Computed values

Compound & Space group & Functional & Remark & Result \\
\hline
RhZn2Ga & P63/mmc & PET-OMat-S (machine-learned potential) & - & elastic stiffness c44 34.18 GPa; isotropic Poisson ratio (VRH) 0.351; longitudinal wave velocity of the polycrystalline aggregate 4.449 km s⁻¹; transverse sound velocity vt of the polycrystalline aggregate 2.129 km s⁻¹; θD from the mean sound velocity 284.8 K \\
Y4Ir3Au & P4/mmm, No. 123 & PET-MAD-S 1.6 (machine-learned potential) & - & elastic stiffness c44 48.12 GPa; isotropic Poisson ratio (VRH) 0.349 \\
ordered SrAuP0.5As0.5 & P-6m2, No. 187 & PBEsol & - & elastic stiffness c44 31.46 GPa; isotropic Poisson ratio (VRH) 0.257; longitudinal wave velocity of the polycrystalline aggregate 3.880 km s⁻¹; transverse sound velocity vt of the polycrystalline aggregate 2.220 km s⁻¹; θD from the mean sound velocity 257.2 K \\
Ca2Pb3As3O12Br & P6_3/m, No. 176 & MACE-MPA-0 (machine-learned potential) & - & elastic stiffness c44 23.71 GPa; highest zone-center phonon frequency of the computed cell 846.7 cm-1; isotropic Poisson ratio (VRH) 0.303; longitudinal wave velocity of the polycrystalline aggregate 4.000 km s⁻¹; transverse sound velocity vt of the polycrystalline aggregate 2.125 km s⁻¹; θD from the mean sound velocity 279.0 K \\
Co2NiCu & P3m1, No. 156 & EAM (force field) & - & elastic stiffness c44 54.97 GPa; isotropic Poisson ratio (VRH) 0.314; longitudinal wave velocity of the polycrystalline aggregate 5.264 km s⁻¹; transverse sound velocity vt of the polycrystalline aggregate 2.740 km s⁻¹; θD from the mean sound velocity 407.2 K \\
SrCa2Pd2 & P4/mbm & MACE-MPA-0 (machine-learned potential) & - & elastic stiffness c44 21.19 GPa; isotropic Poisson ratio (VRH) 0.286; longitudinal wave velocity of the polycrystalline aggregate 3.564 km s⁻¹; transverse sound velocity vt of the polycrystalline aggregate 1.952 km s⁻¹; θD from the mean sound velocity 214.9 K \\
Ti6CSb2 & Fm-3m, No. 225 & PET-OMat-S (machine-learned potential) & - & elastic stiffness c44 72.48 GPa; isotropic Poisson ratio (VRH) 0.371 \\
MnPdNi4 & P4mm, No. 99 & MACE-MPA-0 (machine-learned potential) & - & elastic stiffness c44 111.7 GPa; isotropic Poisson ratio (VRH) 0.320; longitudinal wave velocity of the polycrystalline aggregate 5.330 km s⁻¹; transverse sound velocity vt of the polycrystalline aggregate 2.744 km s⁻¹; θD from the mean sound velocity 397.9 K \\
Mo2Al & P-3m1 & EAM (force field) & - & elastic stiffness c44 49.22 GPa; isotropic Poisson ratio (VRH) 0.322; longitudinal wave velocity of the polycrystalline aggregate 5.552 km s⁻¹; transverse sound velocity vt of the polycrystalline aggregate 2.846 km s⁻¹; θD from the mean sound velocity 371.2 K \\
Cs2SrCdAs2 & P-4m2, No. 115 & PET-OMAD-S+D3(BJ) (machine-learned potential) & - & elastic stiffness c44 8.42 GPa; isotropic Poisson ratio (VRH) 0.296; longitudinal wave velocity of the polycrystalline aggregate 2.869 km s⁻¹; transverse sound velocity vt of the polycrystalline aggregate 1.544 km s⁻¹; θD from the mean sound velocity 161.6 K \\
CaAuBi2 & I4/mmm, No. 139 & PET-OMAD-S (machine-learned potential) & - & elastic stiffness c44 7.81 GPa; isotropic Poisson ratio (VRH) 0.396; longitudinal wave velocity of the polycrystalline aggregate 2.549 km s⁻¹; transverse sound velocity vt of the polycrystalline aggregate 1.058 km s⁻¹; θD from the mean sound velocity 120.6 K \\
Cs2MgCdSb2 & P-4m2 & r2SCAN & - & elastic stiffness c44 7.19 GPa; isotropic Poisson ratio (VRH) 0.252; longitudinal wave velocity of the polycrystalline aggregate 2.668 km s⁻¹; transverse sound velocity vt of the polycrystalline aggregate 1.536 km s⁻¹; θD from the mean sound velocity 152.7 K \\
SrBiO3 & R3 & MACE-MPA-0+D3(BJ) (machine-learned potential) & - & elastic stiffness c44 37.17 GPa; isotropic Poisson ratio (VRH) 0.323; longitudinal wave velocity of the polycrystalline aggregate 4.371 km s⁻¹; transverse sound velocity vt of the polycrystalline aggregate 2.234 km s⁻¹; θD from the mean sound velocity 292.2 K \\
RbNbCl6 & R-3 & PBEsol & - & elastic stiffness c44 6.10 GPa; isotropic Poisson ratio (VRH) 0.280; longitudinal wave velocity of the polycrystalline aggregate 2.375 km s⁻¹; transverse sound velocity vt of the polycrystalline aggregate 1.312 km s⁻¹; θD from the mean sound velocity 144.3 K \\
WTi2O6 & P-31m & PET-OMat-S (machine-learned potential) & - & elastic stiffness c44 73.73 GPa; isotropic Poisson ratio (VRH) 0.339; longitudinal wave velocity of the polycrystalline aggregate 7.114 km s⁻¹; transverse sound velocity vt of the polycrystalline aggregate 3.515 km s⁻¹; θD from the mean sound velocity 527.2 K \\
ordered Ba0.5Ca0.5AgAs & P-3m1, No. 164 & PET-OMAD-S (machine-learned potential) & - & elastic stiffness c44 29.39 GPa; isotropic Poisson ratio (VRH) 0.248 \\
Zr4Al & I4/m, No. 87 & EAM (force field) & - & elastic stiffness c44 39.95 GPa; isotropic Poisson ratio (VRH) 0.384; longitudinal wave velocity of the polycrystalline aggregate 4.465 km s⁻¹; transverse sound velocity vt of the polycrystalline aggregate 1.935 km s⁻¹; θD from the mean sound velocity 230.3 K \\
Ta3In & P4/mmm & PET-OMat-S (machine-learned potential) & - & elastic stiffness c44 88.89 GPa; isotropic Poisson ratio (VRH) 0.338; longitudinal wave velocity of the polycrystalline aggregate 3.939 km s⁻¹; transverse sound velocity vt of the polycrystalline aggregate 1.950 km s⁻¹; θD from the mean sound velocity 244.1 K \\
Sr2Ni4GeSi & P-3m1 & PET-OMat-S (machine-learned potential) & - & elastic stiffness c44 14.49 GPa; isotropic Poisson ratio (VRH) 0.317; longitudinal wave velocity of the polycrystalline aggregate 4.552 km s⁻¹; transverse sound velocity vt of the polycrystalline aggregate 2.355 km s⁻¹; θD from the mean sound velocity 294.4 K \\
ZrTiPd & P4/nmm, No. 129 & PET-OMAD-S (machine-learned potential) & doubtful: it relaxed to a cell whose proportions differ from the given one's by over 8% & elastic stiffness c44 58.86 GPa; isotropic Poisson ratio (VRH) 0.338; longitudinal wave velocity of the polycrystalline aggregate 4.924 km s⁻¹; transverse sound velocity vt of the polycrystalline aggregate 2.438 km s⁻¹; θD from the mean sound velocity 314.2 K \\
LiRhS2 & P-3m1 & HSE12s & - & elastic stiffness c44 30.62 GPa; isotropic Poisson ratio (VRH) 0.269; longitudinal wave velocity of the polycrystalline aggregate 5.430 km s⁻¹; transverse sound velocity vt of the polycrystalline aggregate 3.054 km s⁻¹; θD from the mean sound velocity 405.7 K \\
CsKNa2SeTe & P4mm & PBEsol & - & elastic stiffness c44 7.84 GPa; energy relative to the composition-weighted average of K2Na2SeTe and Cs2Na2SeTe in their P4mm forms 6.245 meV per atom; isotropic Poisson ratio (VRH) 0.284; longitudinal wave velocity of the polycrystalline aggregate 2.977 km s⁻¹; transverse sound velocity vt of the polycrystalline aggregate 1.635 km s⁻¹; θD from the mean sound velocity 168.0 K \\
LaPdGaAl & R3m & PET-OMAD-S (machine-learned potential) & - & elastic stiffness c44 35.16 GPa; isotropic Poisson ratio (VRH) 0.339; longitudinal wave velocity of the polycrystalline aggregate 4.228 km s⁻¹; transverse sound velocity vt of the polycrystalline aggregate 2.088 km s⁻¹; θD from the mean sound velocity 253.1 K \\
Ba3As2Sb & P-62m, No. 189 & r2SCAN & - & elastic stiffness c44 18.09 GPa; isotropic Poisson ratio (VRH) 0.297; longitudinal wave velocity of the polycrystalline aggregate 3.355 km s⁻¹; transverse sound velocity vt of the polycrystalline aggregate 1.804 km s⁻¹; θD from the mean sound velocity 177.0 K \\
MgHfTiAg & Cmm2 & MACE-MPA-0 (machine-learned potential) & - & elastic stiffness c44 62.85 GPa; isotropic Poisson ratio (VRH) 0.289; longitudinal wave velocity of the polycrystalline aggregate 4.245 km s⁻¹; transverse sound velocity vt of the polycrystalline aggregate 2.314 km s⁻¹; θD from the mean sound velocity 284.4 K \\
Pt4Cu & I4/m & MACE-MPA-0 (machine-learned potential) & - & elastic stiffness c44 83.96 GPa; isotropic Poisson ratio (VRH) 0.372; longitudinal wave velocity of the polycrystalline aggregate 4.078 km s⁻¹; transverse sound velocity vt of the polycrystalline aggregate 1.841 km s⁻¹; θD from the mean sound velocity 250.8 K \\
Ta4NbSe4 & I4/m & PET-MAD-S 1.6 (machine-learned potential) & - & elastic stiffness c44 86.02 GPa; highest zone-center phonon frequency of the computed cell 248.5 cm-1; energy relative to the composition-weighted average of Nb5Se4 and Ta5Se4 in their I4/m forms 15.85 meV per atom; isotropic Poisson ratio (VRH) 0.268; longitudinal wave velocity of the polycrystalline aggregate 4.408 km s⁻¹; transverse sound velocity vt of the polycrystalline aggregate 2.484 km s⁻¹ \\
Mg2YPd4Al & R-3m, No. 166 & PET-OMAD-S (machine-learned potential) & - & elastic stiffness c44 25.97 GPa; isotropic Poisson ratio (VRH) 0.366; longitudinal wave velocity of the polycrystalline aggregate 4.368 km s⁻¹; transverse sound velocity vt of the polycrystalline aggregate 2.009 km s⁻¹; θD from the mean sound velocity 264.1 K \\
SnSi6C7 & R3, No. 146 & PET-OMat-S (machine-learned potential) & - & elastic stiffness c44 144.2 GPa; isotropic Poisson ratio (VRH) 0.171; HV (empirical estimate) 24.39 GPa \\
Pd2CuAl3 & P4/mmm & PET-MAD-S 1.6 (machine-learned potential) & - & elastic stiffness c44 97.33 GPa; isotropic Poisson ratio (VRH) 0.322; longitudinal wave velocity of the polycrystalline aggregate 5.425 km s⁻¹; transverse sound velocity vt of the polycrystalline aggregate 2.780 km s⁻¹; θD from the mean sound velocity 386.9 K \\
Cu3Ru3Nb2 & P-3m1, No. 164 & PET-OMat-S (machine-learned potential) & - & elastic stiffness c44 62.55 GPa; highest zone-center phonon frequency of the computed cell 258.8 cm-1; isotropic Poisson ratio (VRH) 0.329; longitudinal wave velocity of the polycrystalline aggregate 5.379 km s⁻¹; transverse sound velocity vt of the polycrystalline aggregate 2.716 km s⁻¹; θD from the mean sound velocity 372.3 K \\
Ti5NiGa4 & P4/mmm & MACE-MPA-0 (machine-learned potential) & - & elastic stiffness c44 95.06 GPa; isotropic Poisson ratio (VRH) 0.288; longitudinal wave velocity of the polycrystalline aggregate 5.745 km s⁻¹; transverse sound velocity vt of the polycrystalline aggregate 3.135 km s⁻¹; θD from the mean sound velocity 420.2 K \\